r²SCAN run on ordered MoVS1.5Te2.5 in P3m1 finished: D(E) averaged from about 0.4 eV below to about 0.4 eV above EF = 0.224 states/eV per atom, spin polarization near the Fermi level = 3.74 %, maximum spin magnetic moment on a single atom = 1.117 Bohr magnetons
r²SCAN+SOC run on Ti4GaGe7 in C2, neutral Ti vacancy (next to 10 Ge), 48-atom cell finished: D(E) averaged from about 0.4 eV below to about 0.4 eV above EF = 0.327 states/eV per atom
r²SCAN+SOC run on SrMg6Al2 in P4/mmm finished: D(E) averaged from about 0.4 eV below to about 0.4 eV above EF = 0.372 states/eV per atom
r²SCAN run on TaIrCo4 in F-43m finished: D(E) averaged from about 0.4 eV below to about 0.4 eV above EF = 0.991 states/eV per atom, spin polarization near the Fermi level = -59.36 %, maximum spin magnetic moment on a single atom = 1.914 Bohr magnetons
GGA-PBEsol run on Nb2C in Pnma, Ge on the C site, 1 in every 8 substituted finished: D(E) averaged from about 0.4 eV below to about 0.4 eV above EF = 0.541 states/eV per atom
GGA-PBEsol run on hcp Fe in P63/mmc finished: D(E) averaged from about 0.4 eV below to about 0.4 eV above EF = 1.256 states/eV per atom
r²SCAN+D3(BJ)-ATM+SOC run on Ru in R-3m, neutral single vacancy (site 1 of 2), supercell size: 36 atoms finished: D(E) averaged from about 0.4 eV below to about 0.4 eV above EF = 0.861 states/eV per atom
GGA-PBEsol run on CoAl11 in P-3m1, neutral B at an interstitial site, supercell size: 48 atoms finished: D(E) averaged from about 0.4 eV below to about 0.4 eV above EF = 0.465 states/eV per atom, spin polarization near the Fermi level = -8.82 %, maximum spin magnetic moment on a single atom = 0.583 Bohr magnetons